Simulation summary

Q: What does r²SCAN give for tetragonal AuRhY$_{2}$C (P4/mmm)?
A: The spectral reflectance R(λ) at 450 nm is 50 %, the spectral reflectance R(λ) at 550 nm is 50 %, the spectral reflectance R(λ) at 633 nm is 45 % and the spectral reflectance R(λ) at 650 nm is 45 %.

Q: What does r²SCAN give for orthorhombic GaPd$_{3}$Ba$_{4}$ (Pmm2)?
A: The spectral reflectance R(λ) at 450 nm is 42 %, the spectral reflectance R(λ) at 550 nm is 43 %, the spectral reflectance R(λ) at 633 nm is 46 % and the spectral reflectance R(λ) at 650 nm is 47 %.

Task: estimate the r²SCAN result for monoclinic Bi$_{2}$AuPd$_{8}$ (C2/m).
Answer: spectral reflectance R(λ) at 450 nm 57 %, spectral reflectance R(λ) at 550 nm 59 %, spectral reflectance R(λ) at 633 nm 62 % and spectral reflectance R(λ) at 650 nm 62 %

Task: estimate the r²SCAN result for Sr2AgSi (P21/m).
Answer: spectral reflectance R(λ) at 450 nm 40 %, spectral reflectance R(λ) at 550 nm 46 %, spectral reflectance R(λ) at 633 nm 52 % and spectral reflectance R(λ) at 650 nm 53 %

Q: What does r²SCAN give for rhombohedral AuHf$_{2}$C (R$\bar{3}$m)?
A: The spectral reflectance R(λ) at 450 nm is 37 %, the spectral reflectance R(λ) at 550 nm is 47 %, the spectral reflectance R(λ) at 633 nm is 59 % and the spectral reflectance R(λ) at 650 nm is 60 %.

Task: estimate the r²SCAN result for YInGaSn (Pmmm).
Answer: spectral reflectance R(λ) at 450 nm 68 %, spectral reflectance R(λ) at 550 nm 70 %, spectral reflectance R(λ) at 633 nm 69 % and spectral reflectance R(λ) at 650 nm 69 %

Q: What does r²SCAN give for cubic IrCoHfMg (F$\bar{4}$3m)?
A: The spectral reflectance R(λ) at 450 nm is 42 %, the spectral reflectance R(λ) at 550 nm is 51 %, the spectral reflectance R(λ) at 633 nm is 48 % and the spectral reflectance R(λ) at 650 nm is 49 %.

Q: What does r²SCAN+rVV10 give for cubic LaSb$_{3}$ (Pm$\bar{3}$m)?
A: The spectral reflectance R(λ) at 450 nm is 61 %, the spectral reflectance R(λ) at 550 nm is 67 %, the spectral reflectance R(λ) at 633 nm is 66 % and the spectral reflectance R(λ) at 650 nm is 66 %.

Q: What does r²SCAN+rVV10 give for orthorhombic AuGe$_{3}$Te$_{4}$ (Imm2)?
A: The spectral reflectance R(λ) at 450 nm is 75 %, the spectral reflectance R(λ) at 550 nm is 75 %, the spectral reflectance R(λ) at 633 nm is 76 % and the spectral reflectance R(λ) at 650 nm is 76 %.

Task: estimate the r²SCAN result for hexagonal PtSr (P6$_{3}$/mmc).
Answer: spectral reflectance R(λ) at 450 nm 35 %, spectral reflectance R(λ) at 550 nm 26 %, spectral reflectance R(λ) at 633 nm 34 % and spectral reflectance R(λ) at 650 nm 38 %

Task: estimate the r²SCAN result for Y5PdSe4 (C2/m).
Answer: spectral reflectance R(λ) at 450 nm 22 %, spectral reflectance R(λ) at 550 nm 31 %, spectral reflectance R(λ) at 633 nm 49 % and spectral reflectance R(λ) at 650 nm 51 %

Task: estimate the r²SCAN result for tetragonal Ru$_{5}$VSc$_{2}$Si$_{2}$ (P4/mbm).
Answer: spectral reflectance R(λ) at 450 nm 55 %, spectral reflectance R(λ) at 550 nm 55 %, spectral reflectance R(λ) at 633 nm 56 % and spectral reflectance R(λ) at 650 nm 56 %

Task: estimate the r²SCAN result for Ru2Ir3 (C2/c).
Answer: spectral reflectance R(λ) at 450 nm 72 %, spectral reflectance R(λ) at 550 nm 67 %, spectral reflectance R(λ) at 633 nm 63 % and spectral reflectance R(λ) at 650 nm 63 %

Task: estimate the r²SCAN+rVV10 result for monoclinic PtY$_{3}$Te (P2$_{1}$/m).
Answer: spectral reflectance R(λ) at 450 nm 33 %, spectral reflectance R(λ) at 550 nm 45 %, spectral reflectance R(λ) at 633 nm 47 % and spectral reflectance R(λ) at 650 nm 48 %

Q: What does r²SCAN give for orthorhombic Pt$_{2}$LaSrGe$_{4}$ (Amm2)?
A: The spectral reflectance R(λ) at 450 nm is 45 %, the spectral reflectance R(λ) at 550 nm is 45 %, the spectral reflectance R(λ) at 633 nm is 46 % and the spectral reflectance R(λ) at 650 nm is 46 %.

Q: What does r²SCAN+rVV10 give for hexagonal Zn$_{2}$CuRhCa$_{4}$ (P$\bar{6}$m2)?
A: The spectral reflectance R(λ) at 450 nm is 51 %, the spectral reflectance R(λ) at 550 nm is 61 %, the spectral reflectance R(λ) at 633 nm is 65 % and the spectral reflectance R(λ) at 650 nm is 66 %.